Calculated properties

When In substituting for Si (8-fold site) in BaPd6Si4 in P-6m2 (1 in 12) is calculated with DFT-r2SCAN, the density of states within about 0.4 eV of the Fermi energy is 0.385 states/eV per atom.

When an As atom occupying a S lattice site (5-fold site) in CsPS$_{3}$ in Immm, #71 (sublattice concentration 1/18) is calculated with r2SCAN+rVV10, the total spin magnetic moment of the cell is 1 μ_B and the maximum spin magnetic moment on a single atom is 0.332 μ_B.

We ran DFT-PBEsol on a thin film exposing the (010) face of silver indium titanium sulfide (AgInTiS$_{3}$) (approximately 8 Å thick, indexed in the ordered unit cell, with Hg on the outermost In sites) and found that its work function Φ is 4.99 eV.

When undoped InSb (ZnS type, F-43m) is measured, the band gap is 0.17 eV (298 K). When a Gd atom occupying an In lattice site in InSb (indium antimonide) (25% Gd doping) is calculated with r2SCAN0, the calculated largest spacing between adjacent energy levels near the Fermi level is 1.880 eV, the calculated ε(lowest unoccupied) − ε(highest occupied) is 1.880 eV, the total spin magnetic moment of the cell is 7 μ_B and the maximum spin magnetic moment on a single atom is 7.136 μ_B.

When aluminum indium oxide (Al$_{3}$In$_{5}$O$_{12}$) in Imm2, #44 is calculated with SevenNet-0 (machine-learned potential), the ΔH$_{f}$ is -1.94 eV atom⁻¹.

When the (001) surface of B20 MnSi in P213 (6.7 Å film) is calculated with DFT-PBEsol, the density of states within about 0.2 eV of the Fermi energy is 0.603 states/eV per atom, the spin polarization around the Fermi energy is -38.19 % and the maximum spin magnetic moment on a single atom is 2.699 μ_B.

We ran DFT-PBEsol on the (110) surface of Pb2Ti3O8 in C2/m (16.0 Å film) and found that its surface formation energy is 0.56 J/m^2.

We ran r2SCAN+rVV10 on tantalum molybdenum vanadium selenide (Ta$_{3}$MoVSe$_{10}$) in R3m, #160 and found that its density of states within about 0.4 eV of the Fermi energy is 0.316 states/eV per atom and its maximum spin magnetic moment on a single atom is 1.170 μ_B.

When the intermetallic MgCu$_{2}$Zn$_{4}$(100) surface in I4/mmm, #139 (t$_{film}$ = 9.5 Å) is calculated with HSE12s (remark: doubtful: it includes the strain energy of another functional's geometry), the surface formation energy is 1.06 J/m^2.

When intermetallic YRhPt in Imma, #74 is calculated with optB88-vdW, the density of states within about 0.4 eV of the Fermi energy is 0.746 states/eV per atom.

We ran SCAN+rVV10 on the (001) surface plane of Ba$_{2}$In$_{2}$O$_{5}$ (barium indate) in C2/m, #12 (t$_{film}$ = 17.8 Å) (remark: doubtful: it includes the strain energy of another functional's geometry) and found that its surface formation energy is 1.22 J/m^2.

When the intermetallic CaRhBi(100) surface in Pnma, #62 (t$_{film}$ = 7.3 Å) is calculated with DFT-PBEsol, the calculated E$_{gap}$ is 0.00 eV.